Calculated properties

compound & symmetry & theory & formation energy per atom [eV per atom] \\
\hline
orthorhombic ScOBr (scandium oxybromide) & Pmmn & vdW-DF3-opt2 & -2.92 \\
ThNbGe & P4/nmm & DFT (r2SCAN) & -0.60 \\
hexagonal BaTaNbO$_{6}$ & P6$_{3}$ & DFT (PBEsol) & -2.99 \\
tetragonal WSeBr$_{4}$ & I4 & r²SCAN+D4 & -0.52 \\
Ba3Pt2Bi3 & Cm & DFT (r2SCAN) & -0.90 \\
monoclinic ordered GaI$_{0.5}$Cl$_{3.5}$ & C2 & rev-vdW-DF2 & -1.00 \\
orthorhombic Tl$_{2}$BiIBr$_{4}$ & Pnma & r²SCAN+rVV10 & -0.86 \\
KCu4As2 & R-3m & DFT (PBEsol) & -0.17 \\